First-principles data

crystal; symmetry; case; theory; result; measured
galena (PbS); Fm-3m; -; PBEsol; "cell parameter a 5.903 Å; crystallographic density Dx 7.727 g/cm³; mean nearest-neighbor separation 2.951 Å; mean interatomic distance between lead and its 6 nearest neighbouring atoms 2.951 Å"; a = 5.936 Å (cubic, 299 K), density = 7.6 g/cm³ (galena)
tetragonal lithium indate; -; (001)-plane biaxial strain: +2%; PBEsol; "cell parameter a 4.426 Å; cell parameter along the c axis 9.011 Å; crystallographic density Dx 5.785 g/cm³; mean nearest-neighbor separation 2.167 Å; shortest In nearest-neighbour distance 2.152 Å; d_max from In to its first coordination shell 2.215 Å"; unstrained LiInO2 (tetragonal, α-LiFeO2 type, I41/amd): a = 4.316, c = 9.347 Å (X-ray diffraction)
Ti2RuCu; #99; -; PBEsol; "cell parameter a 3.137 Å; cell parameter along the c axis 5.716 Å; crystallographic density Dx 7.684 g/cm³; mean nearest-neighbor separation 2.561 Å"; -
greenockite (cadmium monosulfide); -; at a pressure of 4 GPa; PBEsol; "cell parameter a 4.050 Å; cell parameter along the c axis 6.601 Å; crystallographic density Dx 5.117 g/cm³; mean nearest-neighbor separation 2.478 Å; shortest Cd nearest-neighbour distance 2.478 Å; d_max from Cd to its first coordination shell 2.481 Å"; "CdS (hexagonal, P63mc) at ambient pressure: density = 4.82 g/cm³ (298 K); CdS (wurtzite, P63mc) at ambient pressure: a = 4.16, c = 6.76 Å (300 K)"